Simulation summary

- amorphous HfO₂ with 6.7 OH/nm², reaction O-H* + ZnEt2 → O-ZnEt* + C2H6 (ZnEt2 = diethylzinc) at a full inhibitor layer of butanethiol (bound by BuSH + OH* → C4H9S* + H2O; 3.3 per nm²), A = 1.19 nm², P = 10 Pa: transition-state theory on ωB97M-V//r²SCAN+rVV10 (remark: not checked against measurements; one patch of a glass that a learned potential made; with estimated vibrations) Arrhenius activation energy of the reaction from the adsorbed state (250 °C) 0.59 eV, log10 of the rate constant of the reaction from the adsorbed state in s⁻¹ (250 °C) 7.4, log10 of the reverse rate constant in s⁻¹ (250 °C) -2.1, log10 of the reaction probability per collision (250 °C) -3.5